## monoclinic RbSiH₂ (C2)
HSE06 results
lowest optical phonon frequency at Γ (imaginary shown as negative): 52.43 cm-1